First-principles data

We ran DFT (PBEsol) on a substitutional zinc impurity at the palladium site (4-fold site) in YPd3Al2 (P6_3/mmc) (1/24 substitution) and found that its DOS within ~0.4 eV of EF is 0.433 states/eV per atom. When Hf substituting for Zr in MgSc2Zr (P4/mmm) (1 in 8) is calculated with r2SCAN meta-GGA, the DOS within ~0.4 eV of EF is 1.004 states/eV per atom. When a substitutional chlorine impurity at the nitrogen site (site 2 of 2) in beta-Ta2N (1/9 substitution) is calculated with r2SCAN meta-GGA, the DOS within ~0.4 eV of EF is 0.439 states/eV per atom. We ran r2SCAN meta-GGA on Ca2Pd3AuSi4 (P-4m2) and found that its DOS within ~0.4 eV of EF is 0.443 states/eV per atom. We ran DFT (PBEsol) on a substitutional nitrogen impurity at the oxygen site in Ra2LaMoO6 (I4/mmm) (1/18 substitution) and found that its DOS within ~0.4 eV of EF is 0.301 states/eV per atom. We ran r2SCAN meta-GGA on ZrNb2N3 (R32) and found that its DOS within ~0.4 eV of EF is 0.331 states/eV per atom. When MnFeCo2 (P4/mmm) is calculated with MGGAC, the DOS within ~0.4 eV of EF is 0.540 states/eV per atom, the spin polarization ratio near the Fermi energy is 3.31 % and the largest local magnetic moment (spin contribution) is 3.279 Bohr magnetons. We ran r2SCAN meta-GGA on a neutral Ta vacancy in CaTaGe (P4/nmm) (24-atom cell) and found that its DOS within ~0.4 eV of EF is 0.646 states/eV per atom. When a neutral yttrium-site vacancy (14-fold site) in Y3NbRu4 (P4/mmm) (periodic cell with 32 atoms) is calculated with DFT (PBEsol), the DOS within ~0.4 eV of EF is 0.721 states/eV per atom. We ran r2SCAN meta-GGA on Ti8N3O (C2/m) and found that its DOS within ~0.4 eV of EF is 0.684 states/eV per atom. When WTiMo2Te8 (P-6m2) is calculated with optB86b-vdW, the DOS within ~0.4 eV of EF is 0.306 states/eV per atom. We ran HSE06 hybrid DFT on a neutral interstitial oxygen atom in SrAl (Cmcm) (periodic cell with 32 atoms) and found that its DOS within ~0.4 eV of EF is 0.549 states/eV per atom.